{"formula": "LaIrB (lanthanum iridium boride)", "sg": "Cmce, orthorhombic", "xc": "r²SCAN", "interband ε2 (3 eV)": 14, "interband ε2 (5 eV)": 8.0}